Computed values

crystal; case; method; remark; barrier for the same area of wall without the defect [eV]
Y dopant on the Hf site at the 180° (010) domain wall in orthorhombic Pca2_1 Hf0.5Zr0.5O2; for a defect in the -1 charge state at (0, 0, 0) of the nonpolar parent cell, one per 53 Å² of wall, cation layers alternating along c, tetragonal distortion inverted, polar layers in registry, Pbca-like wall advancing as O moves through the cation plane; r2SCAN on r2SCAN+rVV10 geometries; not checked against measurements; 0.774
Hf_Al at the 180° domain wall parallel to (10-10) in hexagonal wurtzite AlN; zigzag wall with the IDB* structure, biaxial strain ⊥ c = +4%, q = +1, wall area 94 Å²/defect, wall planarity enforced during motion; r2SCAN+rVV10; not checked against measurements; 2.007
Y_Zr–V_O complex at the 180° (010) domain wall in orthorhombic Pca2_1 ZrO2; X2^- mode changes sign across the DW, polar layers unshifted (locally Pbca), q = +1, pair at (0, 0, 0) and (-0.25, -0.25, -0.25) in the nonpolar reference cell, O_3c site, 1 pair/54 Å² of DW, DW motion by O shifts across the cation plane; HSE06 on r2SCAN+rVV10 geometries; not checked against measurements; 0.768
a vacancy of O at the 180° domain wall on (010) in polar orthorhombic (Pca21) Hf0.5Zr0.5O2; with the tetragonal pattern reversed and the polar layers in register, which is locally Pbca, cations ordered in planes that alternate along c, charge +1, defect at (0.25, 0.25, 0.25) of the non-polar parent's cell, 4-fold O site, one defect per 53 Å² of wall, wall moving with oxygen crossing the cation plane; PBEsol on r2SCAN+rVV10 geometries; not checked against measurements; 0.729